formula & system & method & remark & stable charge state q for E$_{F}$ anywhere in the Si$_{0.75}$Ge$_{0.25}$ band gap [e] \\
\hline
interstitial O near the interface of SiO$_{2}$ on Si$_{0.75}$Ge$_{0.25}$(110) strained to Si & 0.6 Å into the Si0.75Ge0.25 from interface 1, bonded to 2 Si at charge 0 & DFT-r2SCAN & one site in one model; shallow levels aren't counted & 0.00 \\